Calculated properties

Compound, Space group, Functional, Total magnetic moment per atom [μB per atom]
Ba1 P2 S8 U1, P42/mbc, r2SCAN+rVV10, 0.17